Calculated properties

formula & system & functional & remark & minimum energy thermochemically required for the reaction at 0 K [eV] \\
\hline
SiH$_{3}$CH$_{2}$SiH$_{2}$⁻ + H dissociation channel of electron attachment to an isolated CH$_{2}$(SiH$_{3}$)$_{2}$ molecule & parent molecule: 1,3-disilapropane & ωB97M-V//ωB97X-D3(BJ) & not checked against measurements & 2.42 \\
gas-phase ion-pair dissociation e⁻ + SnH$_{3}$(OH) → SnH$_{2}$(OH)⁺ + H⁻ + e⁻ & - & r2SCAN-D4//ωB97X-D3(BJ) & not checked against measurements & 9.90 \\